Calculated properties

We ran PBEsol ΔSCF on r2SCAN+rVV10 geometries on a surface O atom (bonded to 3 Hf, and to Si of the adsorbate; 1.1 Å below the adsorbate-free surface's top heavy atom) beside the adsorbed product of the step O-H* + Si2Cl6 → O-Si(SiCl3)Cl2* + HCl (SiCl3 = trichlorosilyl) on HfO2(-111) (monoclinic, hydroxylated, 2.3 terminal OH nm⁻² + 2.3 bridging OH nm⁻²) (0.76 nm⁻² coverage) (remark: its lab check passed, but had no case like this; the product may have lower forms) and found that its O 1s binding energy (referenced to the vacuum level of the adsorbate-free surface, calibrated to one measured line) is 535.90 eV and its O 1s core-level shift with respect to the substrate line is 0.55 eV.
We ran PBEsol ΔSCF on r2SCAN+rVV10 geometries on a surface O atom (bonded to 2 Al, and to Hf of the adsorbate; 0.2 Å above the adsorbate-free surface's top heavy atom; one of 2 alike) beside reacted HfCl4 (split into Cl3Hf (on Al and O) and Cl (on Al)) on clean amorphous Al2O3 surface (0.90 nm⁻² coverage) (remark: its lab check passed, but had no case like this; one small patch, and a learned potential made the glass; other products may be lower) and found that its O 1s binding energy (referenced to the vacuum level of the adsorbate-free surface, calibrated to one measured line) is 537.34 eV and its O 1s core-level shift with respect to the substrate line is 0.45 eV.
We ran PBEsol ΔSCF on r2SCAN+rVV10 geometries on a surface O atom (bonded to C and Si; 0.8 Å below the surface's top heavy atom; one of 4 alike) of α-cristobalite SiO2(101) with 4.9 OCH3 per nm² (remark: its lab check passed, but had no case like this) and found that its O 1s BE (vs. E_vac, one-point calibration to experiment) is 537.14 eV and its O 1s core-level shift with respect to the substrate line is 0.27 eV.
We ran PBEsol ΔSCF on r2SCAN+rVV10 geometries on an O atom (bonded to C and Si) of intact adsorbed Si(OEt)4 on bare Mo(110) slab (0.89 nm⁻² coverage) (remark: its lab check passed, but had no case like this; partly dissociated, with a bond stretched by over 18%; the hole is probably overscreened in this small cell) and found that its O 1s core-level binding energy (CLBE, Fermi-level reference, aligned to one measured peak) is 532.27 eV.
When an O atom (in CO2; bonded to C) of reacted CO2 (turned into C2H3O2 (with CH3 from the slab, on Si)) on (111)-oriented silicon with its outermost atoms capped 1:1 by CH3 (0.87 nm⁻² coverage) is calculated with PBEsol ΔSCF on r2SCAN+rVV10 geometries (remark: other products may be lower; less sure, as electrons probably drifted into a level that the hole pulls down), the O 1s binding energy (referenced to the vacuum level of the adsorbate-free surface, calibrated to one measured line) is 535.75 eV.
We ran HSE06 ΔSCF on r2SCAN+rVV10 geometries on a surface O atom (bonded to 3 Zr, and to Cl of the adsorbate; 0.8 Å below the adsorbate-free surface's top heavy atom) beside reacted ClF3 (split into ClF (on O) and 2 × F (on Zr)) on hydroxylated monoclinic ZrO2(-111), with 4.5 bridging OH per nm² (coverage 0.75 per nm²) (remark: its lab check passed, but had no case like this; other products may be lower) and found that its O 1s binding energy (referenced to the vacuum level of the adsorbate-free surface, calibrated to one measured line) is 536.14 eV and its O 1s core-level shift with respect to the substrate line is 1.51 eV.
When a surface O atom (bonded to H and 2 Ir; donating an H bond to Br; 0.4 Å above the adsorbate-free surface's top heavy atom) beside reacted HBr (split into Br (on Ir) and H (on O)) on Ir(111) slab with a p(2×2) array of O adatoms in threefold fcc positions (¼ monolayer) (0.98 nm⁻² coverage) is calculated with r2SCAN ΔSCF on r2SCAN+rVV10 geometries (remark: other products may be lower), the O 1s core-level binding energy (CLBE, Fermi-level reference, aligned to one measured peak) is 530.46 eV.
We ran HSE06 ΔSCF on r2SCAN+rVV10 geometries on a surface O atom (bonded to Ga, Zn and In, and to Zn of the adsorbate; 1.9 Å below the adsorbate-free surface's top heavy atom) beside intact adsorbed ZnCl2 on bare amorphous InGaZnO4 (coverage 0.86 per nm²) (remark: its lab check passed, but had no case like this; one small patch, and a learned potential made the glass) and found that its O 1s binding energy (referenced to the vacuum level of the adsorbate-free surface, calibrated to one measured line) is 536.59 eV and its O 1s core-level shift with respect to the substrate line is 0.54 eV.